Calculated properties

Compound & Space group & Theory & Formation energy from the elements [eV/atom] \\
\hline
orthorhombic Hg1 Mg1 Te3 Zn1 & Pmm2 & PBEsol & -0.44 \\